Computed values

silicon carbodiimide nitride (#41), substitutional Hf on the Si site (Hf_Si) by HSE06 (remark: this charge state isn't settled) -> distance from the Hf atom to its nearest neighbour, N (charge 0) 2.01 Å, displacement of the Hf atom from the lattice site (charge 0) 0.28 Å, distance from the Hf atom to its nearest neighbour, N (charge -2) 1.98 Å, displacement of the Hf atom from the lattice site (charge -2) 0.47 Å, distance from the Hf atom to its nearest neighbour, N (charge -3) 1.98 Å, displacement of the Hf atom from the lattice site (charge -3) 0.64 Å